tetragonal Ga4PtPd3Ba2 (P-4m2); r2SCAN meta-GGA; Pd–Ga nearest-neighbor distance: 2.55 angstrom; Pt–Ga nearest-neighbor distance: 2.55 angstrom; Ba–Pd nearest-neighbor distance: 3.43 angstrom
monoclinic AgGe2O6As (C2/c); r2SCAN meta-GGA; dE_g/dP: 38.4 meV/GPa; theoretical band gap volume deformation potential: -2.20 eV; theoretical volume deformation potential of the minimum direct band gap: -0.16 eV; K: 57.3 GPa
orthorhombic cesium metatitanate (Cs2TiO3) (Cmcm); r²SCAN shifted to the HSE06 gap; refractive index in the long-wavelength limit: 1.75; electronic dielectric constant: 3.05; index of refraction at 589 nm: 1.78; long-wavelength Δn: 0.081; optical anisotropy Δn (589 nm): 0.087; Vd: 38
tetragonal Al3Ga4InLa2 (P-4m2); r2SCAN meta-GGA; average atomic basin volume of lanthanum from Bader analysis: 24.0 Å3; average atomic basin volume of indium from Bader analysis: 23.6 Å3; average atomic basin volume of gallium from Bader analysis: 25.7 Å3; average atomic basin volume of aluminum from Bader analysis: 13.6 Å3
Ag6Au5Zn (C2/m); r2SCAN meta-GGA; (ρλ)_max (worst transport axis): 12.0 ×10⁻¹⁶ Ω m²
triclinic Zn9CuPd2 (P-1); r2SCAN meta-GGA; incompressibility: 115 GPa
Na3AgU2S6 (C2/m); HSE06 hybrid DFT; theoretical electronic band gap: 2.21 eV
tetragonal Ni4Y2AsP3 (P-4m2); r2SCAN meta-GGA; incompressibility: 150 GPa
LiScP2O7 (P21); r2SCAN meta-GGA; m* of holes at 5° from the a-axis: 3.4 m0; hole mass 5° off the ab-plane normal: 26 m0; b-axis hole mass mh,b: 32 m0
Cu2Zn3Al (Fddd); r2SCAN meta-GGA; (ρλ)_max (worst transport axis): 11.0 ×10⁻¹⁶ Ω m²
monoclinic diniobium trioxide (Nb2O3) (C2/c); r2SCAN meta-GGA; incompressibility: 232 GPa
BaCa4Ge3 (P4/mmm); r2SCAN meta-GGA; V/N: 30.7 Å³ per atom